[r2SCAN+rVV10] NH₂ adsorbed on the amorphous Ta₂O₅ surface carrying 4.7 OH per square nanometre, coverage 0.79 per nm², intact (remark: one small patch, and a learned potential made the glass; the surface is metastable, as it has a lower form; at best metastable, as a reacted form is lower in r2SCAN+rVV10): shortest adsorbate–surface N–Ta distance = 2.28 Å, shortest N-H···O hydrogen bond length, from adsorbate H to acceptor O = 2.17 Å, largest change in nitrogen-hydrogen bond length on adsorption = -0.006 Å
[HSE06 on r2SCAN geometries] a-InGaZnO (In:Ga:Zn = 2:3:1), O atom (bonded to 1 In, 1 Ga and 1 Zn; 3.60 Å from the defect) at an O vacancy holding one H (charge +1; as H on metal; the missing O was bonded to 1 In and 2 Ga; nearest metals Ga at 1.6 Å, In at 2.5 Å, Ga at 2.8 Å, Ga at 2.8 Å and In at 3.2 Å) (remark: such values missed their lab check; a learned potential made the glass; includes a lasting rearrangement of the glass; the sign means little, as η is near 1): C_Q (e²qQ/h) of ¹⁷O = 4.91 MHz
[transition-state theory on RPBE with r2SCAN+rVV10's prefactor] lone C ad-atom on Mo(211) (remark: the same calculation in r2SCAN+rVV10 missed its lab check on barriers): per-path rate constant for hopping in the lowest-barrier direction at 25 °C = 0.0069 s⁻¹, per-path rate constant for hopping in the lowest-barrier direction at 100 °C = 7.4 s⁻¹, per-path rate constant for hopping in the lowest-barrier direction at 250 °C = 21000 s⁻¹, per-path rate constant for hopping in the lowest-barrier direction at 400 °C = 1.7e+06 s⁻¹
[r2SCAN-D4/SMD//B3LYP-D4 with no outer waters and a literature proton hydration energy] [Mg(C₆H₅O₂)(H₂O)₄]⁺(aq) = [Mg(C₆H₄O₂)(H₂O)₄](aq) + H⁺(aq), ligand, in any protonation state: catecholate (remark: the same calculation in ωB97M-V/SMD missed its lab check; the method's mean absolute error on like measurements is 4.0 log units): pKa (25 °C) = 8.4
[r2SCAN] m-zirconium dioxide, Sr(Zr)–Si(Zr) pair, charge -2, C1 symmetry, local vibrational mode: the highest of 3, mainly a stretch of O-Si (remark: its lab check passed, but had no case like this; the structure may be metastable in r2SCAN): wave number within the harmonic approximation = 985 cm-1, harmonic frequency with the defect's ²⁸Si replaced by ³⁰Si = 973 cm-1, harmonic LVM frequency with one ¹⁶O located 1.61 Å from the defect Si replaced by ¹⁸O = 957 cm-1
[transition-state theory with Eckart tunneling on ωB97M-V//ωB97X-D3(BJ)] gas-phase ligand-exchange reaction Ni(CH₂CHCH₂)₂ + GeH₄ → NiH(CH₂CHCH₂) + GeH₃CH₂CHCH₂ (remark: not checked against measurements): log10(k∞/k_coll) at 100 °C = -17.0, log10(k∞/k_coll) at 200 °C = -13.3, log10(k∞/k_coll) at 300 °C = -11.6, log10(k∞/k_coll) at 400 °C = -10.4
[r2SCAN] a-In-Ga-O (cation ratio In:Ga = 1:2), O atom (bonded to 2 In and 2 Ga; 3.52 Å from the defect) at an O vacancy with one H 2.7 Å away (charge -1; as H on metal; the missing O was bonded to 1 In and 2 Ga; the metals nearest to the vacant site are Ga at 0.8 Å, In at 2.3 Å, Ga at 2.8 Å, Ga at 3.2 Å and Ga at 3.5 Å) (remark: such values missed their lab check; a learned potential made the glass; metals trap two of the electrons, and in HSE06 such forms are almost never as stable as charge +1): C_Q (e²qQ/h) of ¹⁷O = 3.24 MHz, quadrupole asymmetry parameter η = 0.27
[ωB97M-V/SMD//B3LYP-D4] second intermediate (Int2) for NH₂O⁻ attack on SiH₃-GeH₃ (a cluster representing SiGe) leading to Si–Ge bond rupture in water, 3 further explicit waters, etchant at 1 mol/L, associative path; at this point: with the bond broken and a new group on the center: partial charge on the central Si from IAO population analysis = 0.99 e, net atomic charge of the leaving Ge from IAO population analysis = -0.39 e, Si-O Wiberg bond order (new bond) = 0.68
[r2SCAN] W (tungsten) (Pm3̄n), Fe hopping between interstitial positions (remark: not checked against measurements): solution energy at the highest saddle point, relative to bulk Fe = 6.09 eV
[PBEsol ΔSCF on r2SCAN geometries] 4H-silicon carbide, P(Si)–Mg(Si) pair, 4H polytype, charge -1, on the Si site with 4 C at 1.88 to 1.89 Å, atom: C with 1 P at 1.73 Å, 2 Si at 1.85 to 1.86 Å and 1 Mg at 2.11 Å, 1.7 Å from the defect (remark: such values missed their lab check): C 1s XPS chemical shift vs. the equivalent site in the defect-free crystal = -0.73 eV, C 1s core-level binding energy shift relative to the average over C sites in the perfect crystal = -0.76 eV
[r2SCAN ΔSCF on r2SCAN+rVV10 geometries] amorphous HfO₂ surface with F at an areal density of 6.7 atoms/nm², O atom (bonded to H and C; donating an H bond to F) of intact adsorbed HCOOH, coverage 0.84 per nm² (remark: not checked against measurements; one small patch, and a learned potential made the glass; the surface is metastable, as it has a lower form; at best metastable, as a reacted form is lower; a bond of the surface opens): initial-state term of the O 1s core-level binding-energy shift relative to O with H and C neighbours in gaseous HCOOH = 0.86 eV
[r2SCAN] amorphous Ga-Zn oxide (Ga:Zn = 1:2), O atom (bonded to 4 Zn; 3.06 Å from the defect) at interstitial H (charge +1; as a hydroxyl; nearest metals Ga at 2.4 Å, Zn at 2.5 Å, Zn at 2.5 Å, Zn at 2.7 Å and Zn at 2.7 Å) (remark: such values missed their lab check; a learned potential made the glass; includes a lasting rearrangement of the glass): C_Q (e²qQ/h) of ¹⁷O = -1.62 MHz, quadrupole asymmetry parameter η = 0.76
[CCSD(T)//ωB97X-D3(BJ)] gaseous BCl2(OtBu), name: (tert-butoxy)dichloroborane (remark: not checked against measurements; the ion is at best metastable; a dipole-bound anion wouldn't show in this basis): adiabatic electron affinity (AEA) = -0.29 eV
[rev-vdW-DF2] reaction SiH3CH3* → CH3* + SiH3* on Ru/Si-terminated CsCl-type RuSi(110) precovered with 8.2 CH3 per nm², 0.97 nm² cell (remark: not checked against measurements; the surface itself rearranges; the layer rearranges into a higher form than its reference, and a lower one may exist): energy change of the surface reaction, each species adsorbed on its own = 1.27 eV
[RPBE//rev-vdW-DF2] Al(CH₃CH(CH₂)CH₃)2F surface species on the Al-terminated (101̄1) facet of Ni₂Al₃ (remark: the same calculation in rev-vdW-DF2 missed its lab check): Ead (negative = bound) = -0.84 eV, formation energy relative to Al(s), CH₄(g), HF(g) and H₂(g) = 4.20 eV
[HSE06-D3(BJ)//r2SCAN+rVV10] bulk SrF2 (Fm-3m), etch reaction SrF2(s) + 2 NH3(g) → Sr(NH2)2(g) + 2 HF(g) (remark: only r2SCAN+rVV10 has a lab check's verdict): total reaction energy per atom removed = 7.85 eV